β-Si3N4(0001) with 6.0 NH2 and 6.0 NH per nm², band of the Si-N stretch of NH2 bonded to Si (mixed with the motion of the slab's own bonds; one mode per cell) at the reacting site after the step N-H* + Hf(NMe2)4 → N-Hf(NMe2)3* + HNMe2, 1.5 nm² cell; r2SCAN+rVV10 (remark: not checked against measurements; the product may have lower forms); integrated IR absorption intensity per cell, polarised along the surface normal: 0.4 km/mol
Cl2 adsorbed on chlorinated m-HfO2(-111) (2.3 nm⁻² terminal Cl, 6.9 nm⁻² bridging Cl), undissociated, 0.76 molecules/nm²; r2SCAN+rVV10; shortest nonbonded Cl···Cl distance between adsorbate and surface: 2.94 Å; largest adsorption-induced change in Cl-Cl bond length: 0.025 Å
wurtzite ZnO (P63mc), Bi on Zn's site, in its lowest form at each charge; DD-r2SCAN (remark: not checked against measurements); relaxation volume ΔV_rel of the +3 charge state, Fermi energy at the valence band edge: 22.1 Å³; trace of the relaxation volume tensor for q = +3, EF at the CBM: 29.5 Å³; dE_f/dε_∥ ((001) biaxial strain, tension positive, charge state +3, EF = E_VBM): -317 meV/%; dE_f/dε (uniaxial stress ∥ [100], tensile ε > 0, q = +3, EF = E_VBM): -87 meV/%
(0001) face of bare cobalt, ordered monolayer of the phosphonic acid C4H11O3P (R-PO(OH)2 → RPO3* + H2, R = butyl), Γ = 3.17 molecules nm⁻², 1/cell; rev-vdW-DF2 (remark: this kind of calculation missed its lab check); coating thickness t (highest atom of the surface before coating to highest atom of the monolayer, H ignored): 4.9 Å
F-terminated α-cristobalite SiO2(101) (4.9 F nm⁻²), etch step (*O)2SiF2 + CF4(g) → (*O)SiF3 + *OCF3 (CF4 breaking the Si-O back bond; once the site has reacted with 1 HF), lateral cell size: 1.63 nm²; r2SCAN+rVV10 (remark: not checked against measurements); reactant adsorption energy (negative if bound): -0.26 eV; energy of the product state with respect to the non-interacting reactants: 0.44 eV; reaction energy at the most favourable site found (product relative to separated reactants): -0.12 eV
MoO(OH)Cl2(a) → MoOCl2(a) + OH(a) on the molybdenum (321) surface; harmonic transition-state theory on r2SCAN+rVV10//rev-vdW-DF2 (remark: the same calculation in rev-vdW-DF2 missed its lab check on barriers; further bonds break past the saddle); log10 of the rate constant of the forward reaction in s⁻¹ at 200 °C: 8.1; log10 of the rate constant of the forward reaction in s⁻¹ at 300 °C: 9.0; log10 of the rate constant of the forward reaction in s⁻¹ at 400 °C: 9.6; log₁₀(k_−1/s⁻¹), reverse step, per site with θ = 1 for each reacting adsorbate, T = 300 °C: 4.8
CCHCHCO(ads) → CCHCHC(ads) + O(ads) on the Rh(111) surface; harmonic transition-state theory on RPBE//rev-vdW-DF2; log10 of the rate constant of the forward reaction in s⁻¹ at 200 °C: -4.3; log10 of the rate constant of the forward reaction in s⁻¹ at 300 °C: -1.2; log10 of the rate constant of the forward reaction in s⁻¹ at 400 °C: 1.0; log₁₀(k_−1/s⁻¹), reverse step, per site with θ = 1 for each reacting adsorbate, T = 300 °C: -0.4
the reaction cyclo[CH2CH2CH2CH2CH2]* → cyclo[CH2CH2CH2CH2CH]* + H* on Ru(0001); RPBE//rev-vdW-DF2 (remark: the reactant is unbound in this method, so this means little); forward barrier Ea,fwd, referenced to the adsorbed reactant: 0.81 eV
tetragonal (P42/nmc) HfO2 with Ce on 6.25% of the cation sites, with the dopants filling adjacent cation planes in turn, normal to the polar phase's c axis, stress-free, Hf30Ce2O64 cell; r²SCAN (remark: not checked against measurements); average ion-clamped dielectric constant ε∞: 4.89
Cl substituting for Sc at the coincidence interface of Al3Sc(111) with Ti-terminated TiN(111), one solute atom per 0.87 nm², matched at 1:4 surface cells, rotated by 0°, TiN strained by -3.4% and -3.4%; r²SCAN (remark: not checked against measurements; an idealized interface, with no sites tried inside the TiN; the conductor would break within itself first); surface segregation energy from a substitutional site in bulk Al3Sc to the TiN fracture surface (negative if favorable): -4.35 eV
ZB InAs, N interstitial defect, growth conditions chosen to minimise the dopant's formation energy, N chemical potential -1.03 eV referenced to the element; r2SCAN+rVV10 with HSE06 band edges (remark: a lower state may be missing; not checked against measurements); ΔEf(q = +1) with the Fermi energy at the VBM: 3.70 eV; ΔEf(q = 0) with the Fermi energy at the VBM: 3.99 eV; ΔEf(q = -1) with the Fermi energy at the VBM: 5.01 eV; E_form (EF at midgap): 3.91 eV
an adlayer of SiH on Ni/Si-terminated NiSi(111), 1.16 nm² cell; optB88-vdW//rev-vdW-DF2 (remark: not checked against measurements; lies above a mixture of thinner and denser layers in rev-vdW-DF2); integral formation energy per adsorbate at 3.5 nm⁻², SiH4(g)/H2(g) references: -0.58 eV; integral formation energy per adsorbate at 5.2 nm⁻², SiH4(g)/H2(g) references: -0.45 eV